| Compound | Symmetry | System | observed | Theory | Remark | Result |
|---|---|---|---|---|---|---|
| BeHgCuS3 | No. 44 | - | - | DFT (LDA) | - | electronic DOS in a window of about ±0.2 eV centered on the Fermi energy 0.374 states/eV per atom |
| Sc3As2Te | No. 194 | - | - | PET-OMat-S (machine-learned potential) | - | second-order elastic constant C44 60.49 GPa; VRH Poisson's ratio 0.238; vL (polycrystal) 5.194 km s⁻¹; transverse acoustic velocity vT in polycrystalline form 3.045 km s⁻¹; θD^el 357.6 K |
| Sr2LiAl7 | P-4m2 | - | - | DFT-PBEsol | - | incompressibility 52 GPa |
| PdZn4 | No. 71 | cell parameters taken from PdCu4 | - | DFT-r2SCAN | - | electronic DOS in a window of about ±0.2 eV centered on the Fermi energy 0.257 states/eV per atom; Voigt–Reuss–Hill shear modulus 54.62 GPa; E_VRH 151.6 GPa; VRH Poisson's ratio 0.388; vL (polycrystal) 5.453 km s⁻¹; transverse acoustic velocity vT in polycrystalline form 2.336 km s⁻¹ |
| Sb2Se5 | No. 12 | - | - | rev-vdW-DF2 | - | calculated band gap 0.0 eV |
| mawsonite (Cu6Fe2SnS8) | - | (001)-plane biaxial strain: +3%, cell clamped out of plane | - | DFT-PBEsol | not the ground state | magnetization M 0.3 μ_B/atom |
| AgGaS2 | No. 156 | - | AgGaS2 (I-42d): band gap 2.75 eV (298 K) | B3LYP | - | calculated minimum direct energy gap 2.440 eV |
| PtPdSe3S | No. 2 | P-1 ordering, 42% unlike pairs | - | r2SCAN+D3(BJ) | - | calculated density 7.299 g/cm³; average nearest-neighbor distance ⟨dNN⟩ 2.445 angstrom; length of lattice vector a 6.032 angstrom; unit-cell parameter b 7.279 angstrom; length of lattice vector c 7.281 angstrom |
| LiZrPdGa | No. 215 | cell parameters taken from LiZrPdAl | - | r2SCAN+rVV10 | - | calculated band gap 0.0 eV |
| RuCoO3 | No. 148 | - | - | DFT-PBEsol | - | maximum local spin moment 0.716 μB |
| Sr2Cu2O5 | No. 55 | [100] axis strained uniaxially by -1.2% | - | PBEsol+DMFT | - | maximum dynamically screened moment of a d shell in the paramagnetic state 0.038 μB; largest instantaneous d-shell magnetic moment 0.862 μB; m*/m_band 1.159 |
| CsSrBiBr6 | No. 163 | - | - | PET-MAD-S 1.6 (machine-learned potential) | - | formation energy -1.8 eV/atom |
| Ga3In3P2Sb4 | Cm | +3% biaxial strain in the (001) plane | - | vdW-DF-cx | - | calculated band gap 0.0 eV |
| C10H8Br2Cl2N2Pd | No. 2 | at 0.5 gigapascals | - | r2SCAN+D3(BJ) | - | lowest optical phonon frequency at Γ (imaginary shown as negative) 44.36 cm^-1 |
| Sr2Mn2CP2 | No. 12 | - | - | rev-vdW-DF2 | - | calculated band gap 0.0 eV |
| W5Mn3 | No. 139 | - | - | DFT-HSE06 | - | electronic DOS in a window of about ±0.2 eV centered on the Fermi energy 0.598 states/eV per atom; DOS spin polarization near EF 25.70 %; maximum local spin moment 3.559 μB |
| Pb2MnNSb | P4/mmm | - | - | PET-OMat-S (machine-learned potential) | not the ground state | second-order elastic constant C44 16.43 GPa; VRH Poisson's ratio 0.331; vL (polycrystal) 3.070 km s⁻¹; transverse acoustic velocity vT in polycrystalline form 1.544 km s⁻¹; θD^el 179.9 K |
| Fe5CoNi4 | No. 65 | - | - | DFT-r2SCAN | - | magnetization M 1.8 μ_B/atom |
| Ba3RhC3N3 | No. 176 | - | - | DFT-HSE06 | - | calculated minimum direct energy gap 1.552 eV |
| WCo7 | No. 225 | under biaxial strain of -1% in the (001) plane | - | PET-OMat-S (machine-learned potential) | - | energy difference ΔE with respect to the unstrained lattice 1.843 meV atom⁻¹; average in-plane normal stress (+ tensile, − compressive) -2.682 GPa |
| Zr3PtPdNiSi3 | P-62m | - | - | TM | doubtful: it includes the strain energy of another functional's geometry | formation energy -0.9 eV/atom |
| In3BN2As2 | No. 25 | - | - | DFT-HSE06 | doubtful: it includes the strain energy of another functional's geometry | formation energy 0.3 eV/atom |
| Hf2SnTe6 | No. 12 | - | - | r2SCAN+D3(BJ) | - | incompressibility 25 GPa |
| SrBaHfVO6 | No. 216 | spins antiparallel between neighbouring (111) planes | - | DFT-PBEsol | - | magnetization M 0.0 μ_B/atom |